DFT results

Q: What does PET-OMat-S (machine-learned potential) give for cubic boron nitride (uniaxially strained by +1.2% along [001])?
A: The E_strained − E_unstrained is 1.665 meV per atom and the tension-positive uniaxial stress is 7.878 GPa.

Q: What does rigid-ion Morse (force field) give for rock salt calcia (Fm-3m) (+1.2% isotropic strain within the (001) plane)?
A: The E_strained − E_unstrained is 3.449 meV per atom and the average in-plane stress (σxx + σyy)/2 (tensile > 0) is 3.261 GPa.

Q: What does PET-OMat-S+D3(BJ) (machine-learned potential) give for zinc-blende ZnSe (F-43m) (+2% biaxial strain in the (001) plane, other dimensions held)?
A: The E_strained − E_unstrained is 7.402 meV per atom and the average in-plane stress (σxx + σyy)/2 (tensile > 0) is 2.485 GPa.

Task: estimate the DFT (PBE) result for Ga (Cmce) (+1% uniaxial strain along [100]) (remark: doubtful).
Answer: E_strained − E_unstrained 0.466 meV per atom

Q: What does PET-OMAD-S (machine-learned potential) give for 3R-copper gallium oxide (+2% isotropic strain within the (0001) plane)?
A: The E_strained − E_unstrained is 7.182 meV per atom and the average in-plane stress (σxx + σyy)/2 (tensile > 0) is 5.095 GPa.

Q: What does r2SCAN meta-GGA give for Ga2AlNAs2 (I-4m2) (+2% isotropic strain within the (001) plane)?
A: The E_strained − E_unstrained is 6.755 meV per atom and the average in-plane stress (σxx + σyy)/2 (tensile > 0) is 2.898 GPa.

Task: estimate the PET-OMAD-S (machine-learned potential) result for ZnSiN2 (P3m1) (+2% biaxial strain in the (10-10) plane, other dimensions held).
Answer: E_strained − E_unstrained 10.96 meV per atom and average in-plane stress (σxx + σyy)/2 (tensile > 0) 7.946 GPa

Task: estimate the WC result for inverse perovskite lithium barium fluoride (uniaxially strained by +1% along [001]).
Answer: E_strained − E_unstrained 0.248 meV per atom and tension-positive uniaxial stress 1.157 GPa

Q: What does PET-OMat-S (machine-learned potential) give for AlBP2 (P-4m2) (-0.75% biaxial strain in the (110) plane)?
A: The E_strained − E_unstrained is 1.188 meV per atom and the average in-plane stress (σxx + σyy)/2 (tensile > 0) is -1.592 GPa.

Q: What does DFT (PBEsol) give for NaCl-type sodium bromide (uniaxially strained by -1% along [001])?
A: The E_strained − E_unstrained is 0.573 meV per atom and the tension-positive uniaxial stress is -0.468 GPa.

Q: What does SevenNet-0 (machine-learned potential) give for cubic ReO3 (Pm-3m) (-3% biaxial strain in the (111) plane, other dimensions held)?
A: The E_strained − E_unstrained is 42.72 meV per atom and the average in-plane stress (σxx + σyy)/2 (tensile > 0) is -17.98 GPa.

Task: estimate the EAM (force field) result for B2 CoAl (Pm-3m) (+1.5% uniaxial strain along [110]).
Answer: E_strained − E_unstrained 2.104 meV per atom and tension-positive uniaxial stress 4.169 GPa

Q: What does DFT (PBE) give for cubic perovskite potassium tantalum oxide (-3.6% isotropic strain within the (001) plane)?
A: The E_strained − E_unstrained is 56.75 meV per atom and the average in-plane stress (σxx + σyy)/2 (tensile > 0) is -21.05 GPa.

Task: estimate the PBEsol+U result for BeZn2S2Se (P3m1) (+1.5% isotropic strain within the (0001) plane).
Answer: E_strained − E_unstrained 3.227 meV per atom and average in-plane stress (σxx + σyy)/2 (tensile > 0) 2.140 GPa

Task: estimate the PET-OMat-S (machine-learned potential) result for ordered Si0.5Sn0.5 (P-6m2) (+2.25% isotropic strain within the (0001) plane).
Answer: E_strained − E_unstrained 10.95 meV per atom and average in-plane stress (σxx + σyy)/2 (tensile > 0) 2.693 GPa

Task: estimate the SevenNet-l3i5+D3(BJ) (machine-learned potential) result for c-boron phosphide (uniaxially strained by -1% along [111]).
Answer: E_strained − E_unstrained 0.685 meV per atom and tension-positive uniaxial stress -1.944 GPa